DFT results

| Formula | Case | Method | Remark | Result |
|---|---|---|---|---|
| amorphous LaAlO₃ | missing O atom (VO), site-to-site average | HSE06 hybrid DFT | this method missed its lab check; a learned potential made the glass; only 3 of 6 sites gave a value | vertical charge transition level above the VBM, charge -2 to -1 4.00 eV; vertical CTL (-2 → -1) depth from the CBM 1.20 eV |
| amorphous Sn72W18Si10 oxide | - | r2SCAN+rVV10 | a learned potential made the glass | average O Born effective charge Z* -1.98 e; average Si Born effective charge Z* 3.34 e; average Sn Born effective charge Z* 4.20 e; average W Born effective charge Z* 5.41 e |
| amorphous Si48C24B17N11 at 2.307 g/cm³ | - | r2SCAN+rVV10 | a learned potential made the glass; this method failed its lab check; its conductivities tend to be low | AF thermal conductivity at 100 K 0.394 W/(m K); AF thermal conductivity at 150 K 0.584 W/(m K); AF thermal conductivity at 200 K 0.711 W/(m K); AF thermal conductivity at 250 K 0.796 W/(m K); AF thermal conductivity at 400 K 0.926 W/(m K); AF thermal conductivity at 500 K 0.965 W/(m K) |
| amorphous Si₂₀.₈Ca₅.₇Ti₅.₄B₃.₉O₆₄.₁ | - | r2SCAN+rVV10 | a learned potential made the glass; the cells have voids | minimum thermal conductivity κ_min at 300 K from the Cahill model 0.97 W/(m K); high-temperature minimum thermal conductivity (Cahill model) 1.1 W/(m K); longitudinal sound speed cL 5.49 km s⁻¹; transverse speed of sound 3.03 km s⁻¹ |